DFT results

monoclinic Sn$_{2}$ZrF$_{8}$ (C2/m) by SevenNet-0 (machine-learned potential) (remark: doubtful: it includes the strain energy of another functional's geometry) → ΔH$_{f}$ -2.89 eV/atom